Computed values

Formula; System; Method; Remark; Harmonic frequency [cm⁻¹]
α-cristobalite SiO2(101) with 4.9 single silanols per nm²; "band of the bend of OH bonded to Si (mixed with the Si-O stretch of OH bonded to Si; motion of the slab's own bonds; the 4th highest in wavenumber of 6 such; one mode per cell) at the reacting site before the step Si-O-H* + HfCl4 → Si-O-HfCl3* + HCl (earlier: SiCl4 binds at O-H and loses Cl as HCl, then H2O replaces the grafted group's Cl with OH, releasing HCl (three times)), 1.6 nm² cell"; r2SCAN+rVV10; such values missed their lab check in r2SCAN+rVV10; 999